Crystal; Method; Minimum distance across the interface d_min [Å]; Interfacial dipole shift [eV]
film of Y2C(0001) [R-3m] on Sb2Te3(0001) [R-3m]; r2SCAN+rVV10; 3.02; -0.263
Fm-3m KCl(110) on Pn-3m Cu2O(110); r2SCAN+rVV10; 2.15; -1.67
film of Nb4N5(100) [I4/m] on InN(0001)B [P63mc], coincidence cell 2; r2SCAN+rVV10; 1.83; -1.83
film of Co(110) [Fm-3m] on Rb2TeCl6(100) [Fm-3m], coincidence cell 3; r2SCAN+rVV10; 2.29; 0.762
film of LaTe(100) [Fm-3m] on MgF2(100) [P42/mnm]; r2SCAN+rVV10; 2.52; -0.335
film of TmTl(100) [Pm-3m] on Pb2ZrTiO6(110) [I4mm] [perovskite (100)]; r2SCAN+rVV10; 2.09; 0.968
film of Ti2AlN(0001) [P63/mmc] on Ba3V2O8(0001) [R-3m]; r2SCAN+rVV10; 2.03; 4.36
film of Pt(100) [Fm-3m] on BaS(100) [Fm-3m]; r2SCAN+rVV10; 2.37; 2.73